Calculations on MoRuIrO6 in P-3m1, no. 164 with rMS-RPBEl (remark: doubtful: the run may have ended in a false, metastable or unconverged electronic or spin state) yield a density of electronic states g(E) within roughly 0.4 eV on either side of the Fermi level of 0.665 states/eV per atom and a maximum atom-resolved spin moment of 0.000 μB.
With r2SCAN+rVV10, we obtain for C3H3BrN2O3 in P2_1/m, no. 11 (-0.5% (001) biaxial strain) (remark: doubtful) a hole effective mass (harmonic mean over directions) of 2.627 m_e.
With HSE06, we obtain for Pd4CoNi4 in I4/mmm (remark: doubtful: it includes the strain energy of another functional's geometry) a ΔE_f of -0.2 eV atom⁻¹.
With SevenNet-0 (machine-learned potential), we obtain for Y2Zr2BiSb in Cmmm, no. 65 a V/N of 26 Å³ per atom.
With LDA, we obtain for TiCdMg2 in P4/mmm, no. 123 a ΔE_f of 0.0 eV atom⁻¹.
Calculations on Sr2IrPt3Al4 in P-4m2, no. 115 with PBEsol yield a ΔE_f of -0.9 eV atom⁻¹.
Calculations on MgErNi4 in F-43m with PET-OMat-S (machine-learned potential) yield a Voigt–Reuss–Hill shear modulus of 62.67 GPa, a polycrystalline Young's modulus (Hill) of 161.8 GPa, an elastic tensor component C11 of 194.1 GPa, an elastic tensor component C12 of 96.34 GPa, an elastic tensor component C44 of 73.99 GPa and a Poisson's ratio (Voigt–Reuss–Hill average) of 0.291.
Calculations on Y8Pd in P-62m (-0.8% biaxial strain in the (0001) plane) with MACE-MPA-0 (machine-learned potential) yield a V/N of 30 Å³ per atom.
Calculations on Ru3NiGe4 in Pm, no. 6 with r2SCAN yield a ΔE_f of -0.3 eV atom⁻¹.
With HSE06, we obtain for BaCuSn2 in Cmcm a ΔE_f of -0.5 eV atom⁻¹.
With EAM (force field), we obtain for Fe7Pd in Pmmm, no. 47 (remark: without LO-TO splitting) a highest Γ-point phonon frequency of 312 cm⁻¹.
With MACE-MPA-0+D3(BJ) (machine-learned potential), we obtain for C2H6Cl5TaTe in Cmc2_1, no. 36 (at p = 4 GPa) (remark: without LO-TO splitting) a highest Γ-point phonon frequency of 3167 cm⁻¹.
With PBEsol, we obtain for Rb2NaCoH6 in P-3m1 (+1.2% shear strain between [0001] and [1-100]) a median optical excitation energy of 5.806 eV, a ΔE vs. the undeformed cell of 0.037 meV atom⁻¹ and a σ_shear of 0.056 GPa.
Calculations on SiSn in F-43m, no. 216 (+0.75% (111) biaxial strain) with HSE06 yield a calculated direct gap E_g,dir of 1.274 eV, a hole effective mass (harmonic mean over directions) of 0.133 m_e, a ΔE vs. the undeformed cell of 1.393 meV atom⁻¹ and an average in-plane stress (σ_xx + σ_yy)/2 (tensile > 0) of 1.125 GPa.
Calculations on AgAuZnSiS4 in I-4 (-1% biaxial strain in the (001) plane) with GLLB-SC yield a hole effective mass (harmonic mean over directions) of 1.006 m_e.
With HSE06, we obtain for VHf3S7Se in P3m1 a maximum atom-resolved spin moment of 1.228 μB.
With r2SCAN, we obtain for Li6WO6 in R-3, no. 148 a lowest q = 0 optical phonon frequency ν_opt (minus sign if imaginary) of 166.0 cm⁻¹, a mean high-frequency relative permittivity of 3.379, a zero-frequency electronic refractive index (directional average) of 1.838 and a linear birefringence (e-ray index minus o-ray index) of -0.018.
With PET-OMat-S (machine-learned potential), we obtain for Ta2Pd in I4/mcm (remark: without LO-TO splitting) a highest Γ-point phonon frequency of 313 cm⁻¹.
With r2SCAN, we obtain for CaFe2BiO6 in R3, no. 146 (spin-paired calculation) a V/N of 11 Å³ per atom.
With PBEsol, we obtain for Ba2IrO6 in Fm-3m, no. 225 a V/N of 15 Å³ per atom.
With PBEsol, we obtain for Fr2CuCl5 in P4/mmm, no. 123 (-1.5% (001) biaxial strain) a V/N of 32 Å³ per atom.
Calculations on Zr2TiCo2Si3 in Cmc21 with PET-MAD-S 1.6 (machine-learned potential) yield a V/N of 15 Å³ per atom.
With HSE06, we obtain for CaSnSeO6 in P312, no. 149 a ΔE_f of -1.6 eV atom⁻¹.
With rev-vdW-DF2, we obtain for HfPtSe2Te2 in P3m1, no. 156 a V/N of 26 Å³ per atom.